Calculated properties

According to r2SCAN with semicore states, a Zn atom (bonded to 4 O at 1.93 to 2.09 Å) in low-density amorphous structure of InGaZnO4 at 5.53 grams per cubic centimetre (defect-free quenched configuration #8) (remark: such values missed their lab check; a learned potential made the glass) has a nuclear quadrupole coupling constant C_Q of ⁶⁷Zn of 29.9 MHz.